Computed values

When ZrSiGeO₆ (space group P2) is calculated with TPSS (remark: doubtful: it includes the strain energy of another functional's geometry), the formation energy per atom is -2.53 eV atom⁻¹. We ran PBE on HfTiSi₄ (space group F222) and found that its formation energy per atom is -0.50 eV atom⁻¹. When Pb₃Si₃N₈ (space group R3) is calculated with AM05 (remark: doubtful: it includes the strain energy of another functional's geometry), the formation energy per atom is 0.15 eV atom⁻¹. We ran MS2 on HgZn₅Se₂Te₄ (space group P3m1) (remark: doubtful: it includes the strain energy of another functional's geometry) and found that its formation energy per atom is -0.39 eV atom⁻¹. We ran PBE+D3(BJ) on AlB₇P₈ (space group Imm2) and found that its formation energy per atom is 0.19 eV atom⁻¹. When SnZrCl₆ (space group P3̄1m) is calculated with rev-vdW-DF2, the formation energy per atom is -1.62 eV atom⁻¹. When SnSrNCl (space group R3m) is calculated with PBE+D3(BJ), the formation energy per atom is -1.02 eV atom⁻¹. When Nb2O5 (space group Pmmn) is calculated with PBE (remark: doubtful: it includes the strain energy of another functional's geometry), the formation energy per atom is -2.70 eV atom⁻¹. As measured, Nb2O5 (phase not stated) has a formation enthalpy of -2.87 eV/atom (298 K). We ran PBE on rhombohedral double perovskite TaBiBa₂O₆ (remark: doubtful: it includes the strain energy of another functional's geometry) and found that its formation energy per atom is -2.56 eV atom⁻¹. When YHO₂ (space group Pnma) is calculated with PBEsol (remark: doubtful: it includes the strain energy of another functional's geometry), the formation energy per atom is -2.72 eV atom⁻¹. We ran PBEsol on ZrK₄CO₆ (space group Imm2) and found that its formation energy per atom is -2.04 eV atom⁻¹. When Al₃Ti₂C₄ (space group P6₃/mmc) is calculated with LAK (remark: doubtful: it includes the strain energy of another functional's geometry), the formation energy per atom is -0.50 eV atom⁻¹. We ran PBE on Ta₂O₅ (space group Cmmm) and found that its formation energy per atom is -2.85 eV atom⁻¹. In experiments on Ta2O5 (β, orthorhombic), the formation enthalpy is -3.0313 eV/atom. We ran PBE+D3(BJ) on TaWMo2Se8 (space group Pmm2) and found that its formation energy per atom is -0.67 eV atom⁻¹. We ran PET-OMat-S (machine-learned potential) on Al₂Cu₃Ni₃ (space group R3̄m) and found that its formation energy per atom is -0.29 eV atom⁻¹. We ran r2SCAN on Zr₂Hf₂CN₃ (space group R3̄m) and found that its formation energy per atom is -1.82 eV atom⁻¹. When C14 Laves phase Re₂Y is calculated with PBE, the formation energy per atom is -0.22 eV atom⁻¹. Experimentally, Re2Y (P63/mmc) has a formation enthalpy of -32.45 kcal/mol (298 K). When MoWTe₄ (space group P6̄m2) is calculated with vdW-DF-cx, the formation energy per atom is -0.13 eV atom⁻¹. When Re₂W₂S₃Se₅ (space group P3m1) is calculated with PBE+D3(BJ), the formation energy per atom is -0.44 eV atom⁻¹. When Sn₄Ni₃Co₃S₄ (space group Cm) is calculated with PBE (remark: doubtful: it includes the strain energy of another functional's geometry), the formation energy per atom is -0.34 eV atom⁻¹. We ran PBE+U on MnBaP₂O₇ (space group P1̄) and found that its formation energy per atom is -2.93 eV atom⁻¹. When NiGeAs (space group F4̄3m) is calculated with r2SCAN, the formation energy per atom is -0.07 eV atom⁻¹. When Pb₂CaBaO₆ (space group P4/mmm) is calculated with MACE-MPA-0 (machine-learned potential), the formation energy per atom is -1.72 eV atom⁻¹. When ZnHgTe₂ (space group R3̄m) is calculated with PET-OMat-S (machine-learned potential), the formation energy per atom is -0.09 eV atom⁻¹.